crystal; space group; theory; remark; PbS–HgS mixing energy (Fm-3m endmembers as reference) [meV per atom]
PbHgS2; P4/mmm; WC; doubtful: it includes the strain energy of another functional's geometry; 44.54